Mg₂Cd₃S₃Te₂ [Cm], neutral vacant Te site (next to 1 Cd and 3 Mg), 30-atom cell, from the pure elements
functional: PBEsol
formation energy: 2.73 eV

cubic V₄GaS₈ (0 0 1), 9.5 Å film
functional: r²SCAN+rVV10
density of states within about 0.2 eV of the Fermi energy: 0.537 states/eV per atom

SnZrS₃ (0 1 0) [Pnma], 5.5 Å film
functional: r2SCAN
surface formation energy: 0.59 J m-2

YHBrI [P-3m1], sheet, 3 layers
functional: HSE06+D3
CBM effective mass: 1.15 m₀

Na₁₀CuAgAs₄ [P2/m]
functional: PBEsol
incompressibility: 28 GPa

ScFeCo₂C [P4/mmm], neutral vacant Co site, 30-atom cell
functional: HSE06
density of states within about 0.4 eV of the Fermi energy: 0.199 states/eV per atom
spin polarisation near the Fermi level: -20.38 %
net spin magnetization integrated over the cell: 30.19 μ_B
maximum local spin moment: 2.934 μ_B

chalcopyrite ZnSiAs₂ [I4̄2d], Ti substituting for Si, 25% Ti
functional: HSE06
unit-cell edge length a: 5.642 angstrom
lattice constant c: 11.10 angstrom
mean dopant–neighbour distance over the 4 closest atoms: 2.450 angstrom
volume change per atom: 2.280 %

ZrMo₂B₄ [Immm]
functional: PBEsol
formation energy: -0.72 eV atom⁻¹

URh₂Ge₂ (1 0 0) [P4/nmm], 4.1 Å film
functional: HSE03
remark: not the ground state
density of states within about 0.2 eV of the Fermi energy: 0.307 states/eV per atom
spin polarisation near the Fermi level: 8.46 %
maximum local spin moment: 1.939 μ_B

Zn₂Mo₃O₈ [P6₃mc]
functional: HSE06
remark: doubtful: this method may have relaxed the cell to another structure than the given one
formation energy: -1.78 eV atom⁻¹

Y₅Pd₄Ga [P4/mmm]
functional: r²SCAN+rVV10
density of states within about 0.4 eV of the Fermi energy: 0.546 states/eV per atom

Y₂Co₂Ga [P4/mbm]
functional: HISS
remark: doubtful: it relaxed to a cell whose proportions differ from the given one's by over 8%
calculated band gap: 0.00 eV

YAu₂Si₂ [I4/mmm], Al substituting for Si, 1 in 10
functional: HSE06
ΔE_sub: -0.30 eV

MoSSe [Pmmn], sheet, 4 layers
functional: rVV10
ionization potential (IP): 5.28 eV

PdAuSnSb, (11-20) film, about 8 Å thick, with Pb for the outermost Sn
functional: optB88-vdW
density of states within about 0.2 eV of the Fermi energy: 0.460 states/eV per atom

ZnInF6 [R-3], (11-20) surface, 10.5 Å film
functional: mTASK
density of states within about 0.2 eV of the Fermi energy: 0.708 states/eV per atom

CuAlSeTe [I2₁2₁2₁], Sb substituting for Se, 1 in 8
functional: r2SCAN
unit-cell edge length a: 5.832 angstrom
b-axis lattice constant: 5.857 angstrom
lattice constant c: 11.62 angstrom
mean dopant–neighbour distance over the 4 closest atoms: 2.569 angstrom
volume change per atom: 1.438 %

Y₈PtP₃Te₄ [R3̄m], Cl substituting for Te (site 1 of 2), 25% Cl
functional: r2SCAN
unit-cell edge length a: 8.272 angstrom
lattice constant c: 21.05 angstrom
mean dopant–neighbour distance over the 6 closest atoms: 3.165 angstrom
volume change per atom: -1.410 %

ScPd14Ag [P4/mmm]
functional: r²SCAN+D3(BJ)
density of states within about 0.4 eV of the Fermi energy: 1.111 states/eV per atom

NiAs-type BaO [P6₃/mmc], Lu substituting for Ba, 1 in 18
functional: AM05
remark: doubtful
net spin magnetization integrated over the cell: 0.002 μ_B
maximum local spin moment: 0.000 μ_B

Hf₃Co₄Ge₄ [C2/m], Ti substituting for Hf (6-fold site), 1 in 9
functional: HSE06
ΔE_sub: 0.46 eV

CaLa₂ZrO₆ (101̄0) [R3̄], 5.2 Å film
functional: HSE06
surface formation energy: 1.06 J m-2

SiSe₂ [P4̄m2], sheet, 3 layers
functional: rSCAN
E_vac − E_CBM: 3.71 eV

Mg₂MnNi₃ (101̄0) [P6₃/mmc], 8.4 Å film
functional: HISS
net magnetization: 0.93 Bohr magnetons per atom